barium sulfide (BaS) in P63/mmc by HSEsol → enthalpy of formation -2.3 eV atom⁻¹; vs measured: BaS (Fm-3m): formation enthalpy -111.2 kcal/mol, or -2.411 eV/atom (291 K)
SrMn2SiP in P4/mmm by r2SCAN → enthalpy of formation -0.7 eV atom⁻¹
Na-Hg-In compound NaHgIn in P63/mmc by r2SCAN → enthalpy of formation -0.2 eV atom⁻¹
lithium neptunium nitride (Li7Np2N6) in Cmmm by r2SCAN → enthalpy of formation -0.9 eV atom⁻¹